First-principles data

OFR2 predicts that elpasolite Cs2NaUCl6 has a V/N of 31.2 Å³/atom.